Relaxed structures from a DFT study of the etch step *Zr + *OH + HF(g) + H2O(g) → *Zr-F + H2O(g) + H2O(g) (HF turning OH into H2O, with H2O as the proton's relay) on hydroxylated monoclinic ZrO2(001), with 7.5 bridging OH per nm²

They can include metastable forms, forms that only their symmetry keeps from distorting, and reference structures, such as a clean host or a free molecule. Many lattices were held, and may come from another functional. Learned potentials proposed many of the starting structures, and made any amorphous part.

A slab (1 F, 19 H, 73 O and 32 Zr atoms), relaxed in r2SCAN+rVV10 with the first 36 atoms held:
125
Lattice="10.2553 0 0 0 10.4642 0 0 0 27.5" pbc="T T F"
H 3.344 1.965 6.001
H 8.471 1.965 6.001
H 3.344 7.197 6
H 8.47 7.197 6.002
O 3.894 1.322 6.456
O 9.021 1.323 6.457
O 3.893 6.554 6.456
O 9.021 6.554 6.457
H 0.603 0.282 6.557
H 5.73 0.278 6.562
H 0.602 5.511 6.561
H 5.73 5.51 6.561
O 4.349 3.903 6.783
O 9.478 3.904 6.783
O 4.349 9.136 6.783
O 9.477 9.136 6.783
O 1.222 0.825 7.076
O 6.349 0.824 7.077
O 1.222 6.057 7.077
O 6.349 6.056 7.077
Zr 3.026 5.014 7.702
Zr 8.153 5.014 7.702
Zr 3.026 10.246 7.702
Zr 8.154 10.246 7.702
Zr 5.121 2.435 7.93
Zr 10.249 2.435 7.93
Zr 5.122 7.667 7.93
Zr 10.249 7.667 7.93
O 1.74 3.493 8.247
O 6.868 3.492 8.246
O 1.74 8.725 8.247
O 6.868 8.724 8.246
O 3.649 1.244 9.036
O 8.777 1.244 9.037
O 3.649 6.476 9.036
O 8.777 6.476 9.037
O 9.203 3.926 9.338
O 4.072 9.157 9.334
O 9.197 9.155 9.337
O 4.064 3.922 9.354
O 0.861 1.643 9.845
O 5.994 1.637 9.831
O 0.864 6.873 9.843
O 5.99 6.867 9.839
Zr 7.627 2.801 10.233
Zr 2.503 8.035 10.237
Zr 7.628 8.029 10.238
Zr 2.491 2.805 10.254
Zr 4.759 0.232 10.672
Zr 9.888 0.219 10.672
Zr 4.76 5.459 10.679
Zr 9.908 5.452 10.681
O 1.335 4.293 11.013
O 6.439 4.278 10.993
O 1.312 9.513 10.992
O 6.436 9.512 10.99
O 3.187 1.347 11.639
O 8.323 1.345 11.621
O 3.192 6.575 11.632
O 8.331 6.567 11.63
O 8.795 3.881 11.915
O 3.66 9.124 11.908
O 8.781 9.113 11.919
O 3.667 3.897 11.986
O 5.538 0.953 12.543
O 5.549 6.177 12.544
O 0.403 0.925 12.56
O 0.418 6.151 12.579
Zr 2.124 5.01 12.934
Zr 7.216 4.985 12.871
Zr 2.094 10.226 12.873
Zr 7.216 10.226 12.869
Zr 4.346 2.415 13.344
Zr 9.48 2.424 13.286
Zr 9.459 7.638 13.306
Zr 4.359 7.667 13.292
O 0.92 3.528 13.673
O 6.006 3.552 13.691
O 0.858 8.794 13.684
O 5.999 8.826 13.696
O 2.752 1.295 14.242
O 7.929 1.28 14.208
O 7.869 6.514 14.221
O 2.806 6.556 14.231
O 8.355 3.962 14.49
O 3.207 9.224 14.484
O 8.34 9.197 14.512
O 3.227 3.992 14.683
O 5.125 1.679 15.278
O 10.225 1.757 15.314
O 5.094 7.021 15.261
O 10.167 6.994 15.285
Zr 1.677 2.795 15.599
Zr 6.875 2.75 15.583
Zr 1.689 7.991 15.573
Zr 6.857 8.025 15.633
Zr 3.814 0.201 15.856
Zr 8.955 0.199 15.852
Zr 8.908 5.449 15.856
Zr 3.897 5.576 16.006
O 5.632 4.292 16.38
O 0.51 4.444 16.387
O 0.531 9.656 16.429
O 5.63 9.647 16.46
H 1.138 5.188 16.632
O 2.22 6.422 16.713
O 7.636 1.304 16.781
O 2.583 1.417 16.819
O 7.639 6.595 16.797
H 6.256 10.222 16.941
O 2.968 9.052 17.049
H 1.129 10.129 17.03
O 8.078 3.884 17.081
H 6.104 4.735 17.106
O 8.101 9.148 17.104
O 2.953 3.879 17.395
H 8.622 3.238 17.542
H 3.529 8.439 17.542
H 8.621 8.462 17.534
H 3.372 3.02 17.587
F 4.579 6.22 17.844
H 2.73 4.338 18.28
H 3.45 5.869 19.019
O 2.771 5.325 19.49
H 3.214 4.993 20.278

A slab (1 F, 19 H, 73 O and 32 Zr atoms), relaxed in r2SCAN+rVV10 with the first 36 atoms held:
125
Lattice="10.2553 0 0 0 10.4642 0 0 0 27.5" pbc="T T F"
H 3.344 1.965 6.001
H 8.471 1.965 6.001
H 3.344 7.197 6
H 8.47 7.197 6.002
O 3.894 1.322 6.456
O 9.021 1.323 6.457
O 3.893 6.554 6.456
O 9.021 6.554 6.457
H 0.603 0.282 6.557
H 5.73 0.278 6.562
H 0.602 5.511 6.561
H 5.73 5.51 6.561
O 4.349 3.903 6.783
O 9.478 3.904 6.783
O 4.349 9.136 6.783
O 9.477 9.136 6.783
O 1.222 0.825 7.076
O 6.349 0.824 7.077
O 1.222 6.057 7.077
O 6.349 6.056 7.077
Zr 3.026 5.014 7.702
Zr 8.153 5.014 7.702
Zr 3.026 10.246 7.702
Zr 8.154 10.246 7.702
Zr 5.121 2.435 7.93
Zr 10.249 2.435 7.93
Zr 5.122 7.667 7.93
Zr 10.249 7.667 7.93
O 1.74 3.493 8.247
O 6.868 3.492 8.246
O 1.74 8.725 8.247
O 6.868 8.724 8.246
O 3.649 1.244 9.036
O 8.777 1.244 9.037
O 3.649 6.476 9.036
O 8.777 6.476 9.037
O 4.075 3.926 9.336
O 9.195 3.926 9.343
O 4.072 9.157 9.335
O 9.198 9.156 9.337
O 0.862 1.641 9.841
O 5.988 1.643 9.844
O 0.86 6.874 9.845
O 5.99 6.872 9.848
Zr 2.502 2.8 10.236
Zr 7.623 2.805 10.245
Zr 2.502 8.028 10.236
Zr 7.63 8.032 10.242
Zr 4.761 0.222 10.671
Zr 9.888 0.226 10.675
Zr 4.774 5.45 10.682
Zr 9.886 5.459 10.679
O 1.318 4.291 10.984
O 6.451 4.283 11.012
O 1.313 9.514 10.989
O 6.446 9.518 10.989
O 3.192 1.337 11.621
O 8.312 1.342 11.633
O 3.196 6.565 11.631
O 8.314 6.57 11.64
O 3.667 3.874 11.915
O 8.793 3.886 11.938
O 3.657 9.109 11.912
O 8.789 9.11 11.922
O 0.398 0.929 12.556
O 5.531 0.925 12.564
O 5.533 6.146 12.584
O 0.405 6.162 12.567
Zr 2.087 4.983 12.865
Zr 7.247 5.002 12.915
Zr 2.092 10.23 12.862
Zr 7.225 10.226 12.872
Zr 4.365 2.428 13.304
Zr 9.464 2.427 13.318
Zr 4.34 7.645 13.301
Zr 9.473 7.653 13.325
O 0.899 3.515 13.652
O 6.033 3.544 13.698
O 0.872 8.809 13.699
O 5.995 8.786 13.673
O 2.795 1.288 14.206
O 7.882 1.305 14.231
O 2.734 6.526 14.223
O 7.909 6.549 14.252
O 3.22 3.978 14.485
O 3.216 9.211 14.496
O 8.332 9.222 14.5
O 8.367 4.012 14.559
O 10.216 1.718 15.292
O 5.079 1.767 15.346
O 5.012 7.022 15.308
O 10.199 7.031 15.332
Zr 1.728 2.754 15.568
Zr 6.856 2.803 15.63
Zr 1.741 7.986 15.577
Zr 6.809 7.996 15.588
Zr 3.821 0.211 15.845
Zr 8.925 0.217 15.842
Zr 3.784 5.433 15.858
Zr 8.923 5.511 16.008
O 0.519 4.341 16.308
O 5.607 4.439 16.399
O 0.538 9.723 16.496
O 5.637 9.666 16.456
O 7.333 6.463 16.746
H 1.199 10.422 16.739
O 2.422 1.247 16.763
O 7.578 1.273 16.799
H 6.236 5.117 16.761
O 2.483 6.56 16.804
H 6.283 10.33 16.785
H 1.011 4.801 17.008
O 8.177 9.013 16.994
O 2.935 3.849 17.067
O 8.049 3.864 17.116
O 2.985 9.09 17.095
H 3.645 8.438 17.358
H 3.491 3.223 17.54
H 8.589 3.249 17.62
H 0.374 8.835 17.803
H 7.991 8.927 17.933
F 9.76 6.091 17.967
H 10.213 7.09 18.231
O 0.477 8.14 18.539
H 1.436 8 18.597

A slab (1 F, 19 H, 73 O and 32 Zr atoms), relaxed in r2SCAN+rVV10 with the first 36 atoms held:
125
Lattice="10.2553 0 0 0 10.4642 0 0 0 27.5" pbc="T T F"
H 3.344 1.965 6.001
H 8.471 1.965 6.001
H 3.344 7.197 6
H 8.47 7.197 6.002
O 3.894 1.322 6.456
O 9.021 1.323 6.457
O 3.893 6.554 6.456
O 9.021 6.554 6.457
H 0.603 0.282 6.557
H 5.73 0.278 6.562
H 0.602 5.511 6.561
H 5.73 5.51 6.561
O 4.349 3.903 6.783
O 9.478 3.904 6.783
O 4.349 9.136 6.783
O 9.477 9.136 6.783
O 1.222 0.825 7.076
O 6.349 0.824 7.077
O 1.222 6.057 7.077
O 6.349 6.056 7.077
Zr 3.026 5.014 7.702
Zr 8.153 5.014 7.702
Zr 3.026 10.246 7.702
Zr 8.154 10.246 7.702
Zr 5.121 2.435 7.93
Zr 10.249 2.435 7.93
Zr 5.122 7.667 7.93
Zr 10.249 7.667 7.93
O 1.74 3.493 8.247
O 6.868 3.492 8.246
O 1.74 8.725 8.247
O 6.868 8.724 8.246
O 3.649 1.244 9.036
O 8.777 1.244 9.037
O 3.649 6.476 9.036
O 8.777 6.476 9.037
O 4.075 3.925 9.339
O 9.197 3.926 9.341
O 4.073 9.158 9.334
O 9.198 9.157 9.336
O 5.989 1.642 9.843
O 0.855 6.884 9.849
O 5.991 6.872 9.847
O 0.858 1.649 9.853
Zr 2.502 2.801 10.239
Zr 7.625 2.803 10.243
Zr 2.503 8.03 10.236
Zr 7.631 8.032 10.241
Zr 4.761 0.223 10.673
Zr 9.888 0.221 10.676
Zr 4.773 5.452 10.682
Zr 9.892 5.455 10.675
O 1.336 4.31 10.968
O 6.453 4.286 11.008
O 1.319 9.52 10.986
O 6.443 9.515 10.993
O 3.191 1.338 11.629
O 8.316 1.343 11.632
O 3.196 6.569 11.626
O 8.317 6.568 11.638
O 3.674 3.877 11.928
O 8.798 3.883 11.93
O 3.66 9.112 11.913
O 8.788 9.106 11.916
O 0.384 0.9 12.576
O 5.538 0.932 12.56
O 0.401 6.14 12.574
O 5.535 6.156 12.582
Zr 2.098 4.986 12.868
Zr 7.245 5.003 12.904
Zr 2.092 10.226 12.869
Zr 7.23 10.227 12.872
Zr 4.369 2.422 13.311
Zr 9.474 2.43 13.309
Zr 9.471 7.645 13.319
Zr 4.342 7.658 13.302
O 0.946 3.466 13.601
O 6.032 3.55 13.695
O 0.884 8.778 13.681
O 5.993 8.801 13.688
O 2.792 1.287 14.222
O 7.902 1.301 14.231
O 2.762 6.521 14.212
O 7.896 6.544 14.249
O 3.238 3.972 14.529
O 8.374 4.009 14.541
O 3.21 9.215 14.498
O 8.337 9.224 14.49
O 5.098 1.761 15.33
O 10.221 1.759 15.324
O 5.032 7.028 15.324
O 10.184 7.029 15.315
Zr 1.732 2.75 15.567
Zr 6.873 2.79 15.613
Zr 1.711 8.017 15.601
Zr 6.827 8.023 15.608
Zr 3.82 5.461 15.84
Zr 3.829 0.212 15.855
Zr 8.945 0.206 15.853
Zr 8.924 5.508 15.977
O 0.577 4.439 16.194
O 5.623 4.424 16.416
O 0.537 9.68 16.414
H 1.167 5.159 16.51
O 5.65 9.678 16.453
O 2.511 1.331 16.796
O 7.617 1.303 16.796
H 6.245 5.069 16.83
O 2.421 6.5 16.764
O 7.403 6.51 16.771
H 1.158 10.25 16.906
H 6.282 10.274 16.903
O 8.093 3.87 17.107
O 2.97 9.101 17.069
O 8.126 9.079 17.056
O 2.932 3.918 17.176
H 3.527 3.233 17.504
H 3.515 8.47 17.548
H 8.588 3.186 17.567
H 8.649 8.442 17.554
F 9.834 6.134 17.976
H 2 4.58 18.342
H 0.399 5.611 18.444
O 1.358 4.969 19.021
H 1.001 4.224 19.517

A slab (1 F, 19 H, 73 O and 32 Zr atoms), relaxed in r2SCAN+rVV10 with the first 36 atoms held:
125
Lattice="10.2553 0 0 0 10.4642 0 0 0 27.5" pbc="T T F"
H 3.344 1.965 6.001
H 8.471 1.965 6.001
H 3.344 7.197 6
H 8.47 7.197 6.002
O 3.894 1.322 6.456
O 9.021 1.323 6.457
O 3.893 6.554 6.456
O 9.021 6.554 6.457
H 0.603 0.282 6.557
H 5.73 0.278 6.562
H 0.602 5.511 6.561
H 5.73 5.51 6.561
O 4.349 3.903 6.783
O 9.478 3.904 6.783
O 4.349 9.136 6.783
O 9.477 9.136 6.783
O 1.222 0.825 7.076
O 6.349 0.824 7.077
O 1.222 6.057 7.077
O 6.349 6.056 7.077
Zr 3.026 5.014 7.702
Zr 8.153 5.014 7.702
Zr 3.026 10.246 7.702
Zr 8.154 10.246 7.702
Zr 5.121 2.435 7.93
Zr 10.249 2.435 7.93
Zr 5.122 7.667 7.93
Zr 10.249 7.667 7.93
O 1.74 3.493 8.247
O 6.868 3.492 8.246
O 1.74 8.725 8.247
O 6.868 8.724 8.246
O 3.649 1.244 9.036
O 8.777 1.244 9.037
O 3.649 6.476 9.036
O 8.777 6.476 9.037
O 4.068 3.924 9.346
O 9.201 3.926 9.338
O 4.072 9.158 9.335
O 9.198 9.157 9.337
O 0.86 1.643 9.846
O 5.991 1.64 9.839
O 0.863 6.873 9.845
O 5.989 6.871 9.843
Zr 2.496 2.803 10.246
Zr 7.629 2.799 10.237
Zr 2.502 8.034 10.238
Zr 7.629 8.03 10.238
Zr 4.762 0.227 10.675
Zr 9.888 0.222 10.675
Zr 4.762 5.457 10.677
Zr 9.901 5.453 10.68
O 1.326 4.287 11.007
O 6.446 4.284 10.99
O 1.315 9.516 10.992
O 6.441 9.513 10.993
O 3.188 1.342 11.634
O 8.321 1.34 11.626
O 3.191 6.572 11.63
O 8.324 6.567 11.63
O 8.797 3.877 11.919
O 3.663 9.116 11.911
O 8.785 9.111 11.919
O 3.665 3.886 11.951
O 0.403 0.927 12.566
O 5.532 0.936 12.558
O 0.411 6.153 12.576
O 5.537 6.163 12.56
Zr 2.114 5.002 12.905
Zr 7.22 4.986 12.872
Zr 2.097 10.229 12.873
Zr 7.222 10.226 12.872
Zr 4.344 2.419 13.328
Zr 9.488 2.429 13.303
Zr 9.462 7.644 13.31
Zr 4.357 7.664 13.303
O 0.912 3.541 13.689
O 6.016 3.539 13.677
O 0.865 8.79 13.682
O 6.003 8.807 13.695
O 2.761 1.301 14.233
O 7.923 1.288 14.216
O 2.792 6.545 14.228
O 7.873 6.52 14.224
O 8.352 3.971 14.495
O 3.206 9.222 14.484
O 8.341 9.206 14.509
O 3.238 3.998 14.591
O 5.097 1.724 15.31
O 10.22 1.774 15.338
O 5.075 7.022 15.307
O 10.171 7.003 15.303
Zr 1.71 2.799 15.627
Zr 6.866 2.759 15.587
Zr 1.691 8.006 15.583
Zr 6.852 8.023 15.631
Zr 3.809 0.203 15.854
Zr 8.953 0.212 15.855
Zr 3.836 5.523 15.934
Zr 8.912 5.451 15.859
O 5.636 4.348 16.371
O 0.503 4.448 16.408
O 0.529 9.667 16.428
O 5.64 9.661 16.448
H 1.131 5.165 16.692
O 2.266 6.449 16.73
O 2.507 1.334 16.802
O 7.617 1.307 16.784
O 7.619 6.579 16.799
H 1.15 10.229 16.928
H 6.265 10.247 16.917
H 6.164 4.841 17.022
O 2.98 9.053 17.048
O 8.069 3.886 17.083
O 8.104 9.14 17.095
O 2.961 3.891 17.217
H 3.589 3.179 17.4
H 8.617 3.236 17.532
H 3.553 8.433 17.514
H 8.637 8.468 17.529
F 4.592 6.26 17.988
H 2.758 4.615 18.599
H 3.87 5.888 18.711
O 2.957 5.271 19.358
H 3.326 4.757 20.085

A slab (1 F, 15 H, 71 O and 32 Zr atoms), relaxed in r2SCAN+rVV10 with the first 36 atoms held:
119
Lattice="10.2553 0 0 0 10.4642 0 0 0 27.5" pbc="T T F"
H 3.344 1.965 6.001
H 8.471 1.965 6.001
H 3.344 7.197 6
H 8.47 7.197 6.002
O 3.894 1.322 6.456
O 9.021 1.323 6.457
O 3.893 6.554 6.456
O 9.021 6.554 6.457
H 0.603 0.282 6.557
H 5.73 0.278 6.562
H 0.602 5.511 6.561
H 5.73 5.51 6.561
O 4.349 3.903 6.783
O 9.478 3.904 6.783
O 4.349 9.136 6.783
O 9.477 9.136 6.783
O 1.222 0.825 7.076
O 6.349 0.824 7.077
O 1.222 6.057 7.077
O 6.349 6.056 7.077
Zr 3.026 5.014 7.702
Zr 8.153 5.014 7.702
Zr 3.026 10.246 7.702
Zr 8.154 10.246 7.702
Zr 5.121 2.435 7.93
Zr 10.249 2.435 7.93
Zr 5.122 7.667 7.93
Zr 10.249 7.667 7.93
O 1.74 3.493 8.247
O 6.868 3.492 8.246
O 1.74 8.725 8.247
O 6.868 8.724 8.246
O 3.649 1.244 9.036
O 8.777 1.244 9.037
O 3.649 6.476 9.036
O 8.777 6.476 9.037
O 4.071 3.926 9.338
O 9.198 3.925 9.339
O 4.071 9.157 9.338
O 9.199 9.157 9.338
O 0.862 1.639 9.843
O 5.99 1.641 9.841
O 0.862 6.872 9.843
O 5.99 6.872 9.843
Zr 2.502 2.799 10.24
Zr 7.628 2.8 10.24
Zr 2.5 8.032 10.24
Zr 7.629 8.031 10.24
Zr 4.764 0.224 10.676
Zr 9.892 0.223 10.677
Zr 4.764 5.456 10.677
Zr 9.891 5.456 10.677
O 1.316 4.282 10.996
O 6.445 4.284 10.996
O 1.317 9.514 10.998
O 6.445 9.514 10.995
O 3.192 1.337 11.629
O 8.32 1.338 11.629
O 3.192 6.571 11.629
O 8.32 6.569 11.631
O 3.664 3.878 11.922
O 8.791 3.88 11.924
O 3.665 9.114 11.923
O 8.794 9.109 11.924
O 0.405 0.928 12.568
O 5.538 0.931 12.561
O 0.409 6.161 12.566
O 5.534 6.163 12.568
Zr 2.101 4.993 12.876
Zr 7.226 4.996 12.88
Zr 2.098 10.228 12.88
Zr 7.229 10.228 12.876
Zr 4.353 2.421 13.314
Zr 9.476 2.427 13.314
Zr 4.355 7.665 13.311
Zr 9.48 7.655 13.317
O 0.882 3.56 13.692
O 6.008 3.56 13.691
O 0.886 8.785 13.696
O 6.012 8.793 13.692
O 2.769 1.304 14.223
O 7.901 1.298 14.224
O 2.78 6.531 14.225
O 7.903 6.53 14.229
O 3.224 3.982 14.509
O 8.344 3.983 14.51
O 3.22 9.223 14.511
O 8.349 9.215 14.509
O 5.081 1.759 15.319
O 10.207 1.776 15.323
O 5.078 7.01 15.327
O 10.219 6.989 15.335
Zr 1.714 2.785 15.616
Zr 6.843 2.787 15.619
Zr 1.728 8.016 15.618
Zr 6.852 8.026 15.62
Zr 3.824 5.461 15.844
Zr 3.797 0.236 15.873
Zr 8.938 0.227 15.861
Zr 8.937 5.453 15.87
O 5.642 4.445 16.409
O 0.514 9.663 16.417
O 5.631 9.661 16.434
O 0.516 4.428 16.455
O 2.423 1.313 16.774
O 7.607 1.33 16.789
O 2.483 6.53 16.793
O 7.608 6.567 16.793
H 6.25 4.99 16.943
H 1.147 5.05 16.872
H 6.246 10.225 16.94
H 1.13 10.251 16.898
F 2.971 3.893 17.004
O 8.077 3.904 17.09
O 2.955 9.123 17.087
O 8.084 9.141 17.088
H 8.599 3.258 17.575
H 3.504 8.486 17.555
H 8.616 8.491 17.557

A slab (1 F, 19 H, 73 O and 32 Zr atoms), relaxed in r2SCAN+rVV10 with the first 36 atoms held:
125
Lattice="10.2553 0 0 0 10.4642 0 0 0 27.5" pbc="T T F"
H 3.344 1.965 6.001
H 8.471 1.965 6.001
H 3.344 7.197 6
H 8.47 7.197 6.002
O 3.894 1.322 6.456
O 9.021 1.323 6.457
O 3.893 6.554 6.456
O 9.021 6.554 6.457
H 0.603 0.282 6.557
H 5.73 0.278 6.562
H 0.602 5.511 6.561
H 5.73 5.51 6.561
O 4.349 3.903 6.783
O 9.478 3.904 6.783
O 4.349 9.136 6.783
O 9.477 9.136 6.783
O 1.222 0.825 7.076
O 6.349 0.824 7.077
O 1.222 6.057 7.077
O 6.349 6.056 7.077
Zr 3.026 5.014 7.702
Zr 8.153 5.014 7.702
Zr 3.026 10.246 7.702
Zr 8.154 10.246 7.702
Zr 5.121 2.435 7.93
Zr 10.249 2.435 7.93
Zr 5.122 7.667 7.93
Zr 10.249 7.667 7.93
O 1.74 3.493 8.247
O 6.868 3.492 8.246
O 1.74 8.725 8.247
O 6.868 8.724 8.246
O 3.649 1.244 9.036
O 8.777 1.244 9.037
O 3.649 6.476 9.036
O 8.777 6.476 9.037
O 4.069 3.926 9.34
O 9.202 3.925 9.339
O 4.07 9.158 9.335
O 9.2 9.158 9.334
O 0.861 1.641 9.842
O 0.862 6.873 9.847
O 5.982 6.883 9.849
O 5.985 1.649 9.853
Zr 2.496 2.804 10.242
Zr 7.629 2.801 10.24
Zr 2.502 8.033 10.241
Zr 7.63 8.03 10.236
Zr 4.759 0.221 10.676
Zr 9.888 0.223 10.673
Zr 4.763 5.456 10.675
Zr 9.9 5.453 10.682
O 1.324 4.286 11.007
O 6.463 4.31 10.967
O 1.314 9.515 10.992
O 6.445 9.521 10.985
O 3.186 1.344 11.631
O 8.317 1.338 11.629
O 3.189 6.569 11.639
O 8.323 6.569 11.626
O 3.669 3.884 11.931
O 8.8 3.877 11.927
O 3.659 9.107 11.915
O 8.786 9.112 11.912
O 0.408 0.932 12.56
O 5.508 0.9 12.577
O 5.527 6.14 12.574
O 0.406 6.157 12.582
Zr 2.116 5.005 12.905
Zr 7.224 4.987 12.868
Zr 2.101 10.228 12.872
Zr 7.216 10.226 12.868
Zr 4.343 2.432 13.31
Zr 9.495 2.423 13.31
Zr 4.341 7.645 13.319
Zr 9.467 7.659 13.301
O 6.072 3.466 13.599
O 0.902 3.55 13.694
O 0.863 8.803 13.687
O 6.008 8.778 13.681
O 2.77 1.304 14.231
O 7.916 1.288 14.221
O 7.887 6.522 14.211
O 2.766 6.546 14.25
O 3.243 4.011 14.542
O 8.363 3.974 14.528
O 3.208 9.226 14.489
O 8.334 9.216 14.497
O 5.089 1.763 15.326
O 10.221 1.764 15.33
O 5.052 7.031 15.316
O 10.155 7.03 15.323
Zr 1.741 2.792 15.613
Zr 6.857 2.751 15.565
Zr 1.696 8.025 15.607
Zr 6.834 8.018 15.601
Zr 8.944 5.464 15.839
Zr 3.813 0.208 15.854
Zr 8.953 0.212 15.854
Zr 3.793 5.51 15.981
O 5.703 4.439 16.189
O 0.492 4.429 16.414
O 0.519 9.681 16.449
O 5.66 9.682 16.413
H 6.291 5.162 16.502
O 2.485 1.305 16.797
O 7.634 1.332 16.795
H 1.114 5.075 16.825
O 2.27 6.512 16.771
O 7.544 6.5 16.764
H 1.151 10.277 16.9
H 6.281 10.254 16.903
O 2.96 3.87 17.108
O 2.994 9.081 17.055
O 8.093 9.102 17.068
O 8.057 3.918 17.175
H 8.651 3.232 17.503
H 8.638 8.471 17.547
H 3.45 3.186 17.572
H 3.512 8.443 17.556
F 4.704 6.121 17.972
H 7.129 4.568 18.326
H 5.536 5.593 18.44
O 6.483 4.956 19.007
H 6.121 4.21 19.498

A slab (1 F, 19 H, 73 O and 32 Zr atoms), relaxed in r2SCAN+rVV10 with the first 36 atoms held:
125
Lattice="10.2553 0 0 0 10.4642 0 0 0 27.5" pbc="T T F"
H 3.344 1.965 6.001
H 8.471 1.965 6.001
H 3.344 7.197 6
H 8.47 7.197 6.002
O 3.894 1.322 6.456
O 9.021 1.323 6.457
O 3.893 6.554 6.456
O 9.021 6.554 6.457
H 0.603 0.282 6.557
H 5.73 0.278 6.562
H 0.602 5.511 6.561
H 5.73 5.51 6.561
O 4.349 3.903 6.783
O 9.478 3.904 6.783
O 4.349 9.136 6.783
O 9.477 9.136 6.783
O 1.222 0.825 7.076
O 6.349 0.824 7.077
O 1.222 6.057 7.077
O 6.349 6.056 7.077
Zr 3.026 5.014 7.702
Zr 8.153 5.014 7.702
Zr 3.026 10.246 7.702
Zr 8.154 10.246 7.702
Zr 5.121 2.435 7.93
Zr 10.249 2.435 7.93
Zr 5.122 7.667 7.93
Zr 10.249 7.667 7.93
O 1.74 3.493 8.247
O 6.868 3.492 8.246
O 1.74 8.725 8.247
O 6.868 8.724 8.246
O 3.649 1.244 9.036
O 8.777 1.244 9.037
O 3.649 6.476 9.036
O 8.777 6.476 9.037
O 4.065 3.922 9.346
O 9.202 3.925 9.337
O 4.07 9.16 9.336
O 9.198 9.155 9.333
O 0.861 1.639 9.841
O 5.992 1.634 9.84
O 0.865 6.87 9.846
O 5.992 6.863 9.834
Zr 7.632 2.793 10.236
Zr 2.503 8.035 10.24
Zr 7.625 8.029 10.233
Zr 2.492 2.804 10.25
Zr 4.751 0.234 10.68
Zr 9.888 0.218 10.672
Zr 9.906 5.45 10.681
Zr 4.759 5.456 10.676
O 1.328 4.284 11.018
O 6.431 4.261 11.001
O 1.309 9.505 10.999
O 6.426 9.512 10.996
O 3.182 1.345 11.635
O 8.32 1.332 11.626
O 3.184 6.567 11.644
O 8.325 6.564 11.615
O 8.794 3.871 11.911
O 3.656 9.113 11.91
O 8.773 9.112 11.903
O 3.673 3.89 11.957
O 0.418 0.934 12.548
O 5.542 6.168 12.534
O 5.527 0.958 12.577
O 0.404 6.152 12.589
Zr 2.12 5.006 12.932
Zr 7.217 4.986 12.859
Zr 2.111 10.238 12.87
Zr 7.198 10.222 12.862
Zr 9.509 2.42 13.297
Zr 4.327 7.631 13.313
Zr 9.456 7.653 13.29
Zr 4.349 2.464 13.355
O 0.915 3.534 13.69
O 0.832 8.833 13.699
O 5.976 8.793 13.69
O 6.017 3.577 13.754
O 2.796 1.314 14.24
O 7.92 1.295 14.215
O 7.876 6.518 14.187
O 2.736 6.576 14.262
O 8.372 3.97 14.473
O 3.194 9.236 14.476
O 8.306 9.21 14.47
O 3.234 4.029 14.581
O 5.069 6.941 15.243
O 10.225 1.736 15.319
O 10.101 7.046 15.313
O 5.115 1.755 15.38
Zr 6.94 2.673 15.576
Zr 1.747 2.783 15.622
Zr 1.647 8.046 15.59
Zr 6.816 7.971 15.576
Zr 8.982 0.146 15.838
Zr 8.941 5.415 15.817
Zr 3.831 0.183 15.863
Zr 3.723 5.59 16.08
O 0.496 4.418 16.38
O 5.669 9.636 16.412
O 0.541 9.698 16.496
O 5.734 4.44 16.559
H 1.102 5.126 16.735
H 6.397 5.247 16.669
O 7.437 6.366 16.709
O 2.094 6.479 16.741
O 7.628 1.203 16.781
O 2.486 1.272 16.803
H 6.31 10.227 16.857
H 1.187 10.326 16.888
O 8.141 3.789 17.032
O 3.032 9.004 17.011
O 8.138 8.978 17.003
O 2.957 3.86 17.129
H 8.747 3.189 17.476
H 5.622 4.181 17.532
H 3.539 8.369 17.535
H 3.415 3.181 17.631
H 8.614 8.406 17.609
F 4.485 6.358 17.833
H 4.962 5.188 18.949
O 5.384 4.315 19.128
H 4.768 3.823 19.678
